{"formula": "La2FeIrPd2Sb4", "sg": "P4mm", "case": "1 + 1 superlattice", "xc": "LDA (VWN)", "density of states within about 0.4 eV of the Fermi level [states/eV per atom]": 0.654}